alpha-aluminum oxide in R3̄c, C substituting for Al paired with La substituting for Al (C_Al–La_Al), charge +2, spin 1/2, about C1 symmetry, nucleus: Al with 6 O at 1.80 to 1.98 Å, 1.85 Å from the atom with the most spin / r2SCAN on HSE06 geometries / ²⁷Al quadrupolar coupling constant -6.77 MHz / site spin magnetisation (Voronoi-cell integration) -0.005 electrons
wurtzite AlN in P63mc, Ga on Al's site next to Y on Al's site, charge +1, spin 1/2, about C1 symmetry, nucleus: Al with 4 N at 1.85 to 1.90 Å, 5.23 Å from the atom with the most spin / DFT-HSE06 / ²⁷Al quadrupolar coupling constant 2.43 MHz / η 0.59 / site spin magnetisation (Voronoi-cell integration) 0.000 electrons